Compound	Symmetry	Functional	ab-plane hole mass [m₀]	m_h* (∥ c) [m₀]
BaP	P-62m	r2SCAN+rVV10	2.4	1.3